Computed values

HSE06 ΔSCF on r2SCAN+rVV10 geometries predicts that a surface Al atom (bonded to 5 O, and to O of the adsorbate; 3.4 Å below the adsorbate-free surface's top heavy atom) beside reacted OH (turned into H2O (with H from the slab, on Al)) on amorphous Al2O3 with 7.2 OH per nm² (coverage 0.90 per nm²) (remark: its lab check passed, but had no case like this; one small patch, and a learned potential made the glass; the surface is metastable, as it has a lower form; its calibration, in a metal, may not carry over; other products may be lower) has an Al 2p3/2 binding energy (referenced to the vacuum level of the adsorbate-free surface, calibrated to one measured line) of 79.19 eV.
HSE06 ΔSCF on r2SCAN+rVV10 geometries gives a surface Al atom (bonded to 3 N, and to N of the adsorbate; 1.6 Å below the adsorbate-free surface's top heavy atom) beside intact adsorbed SiMe3(NMe2) on AlN(0001) with 3/4 ML of F (1 ML = one per top-layer Al atom) (surface coverage 1.00 nm⁻²) (remark: its lab check passed, but had no case like this; the slab has an unscreened polarization field; the slab's own field lowers the top's lines by roughly 0.55 eV against the substrate's; its calibration, in a metal, may not carry over; a bond of the surface opens) an Al 2p3/2 binding energy (referenced to the vacuum level of the adsorbate-free surface, calibrated to one measured line) of 80.45 eV.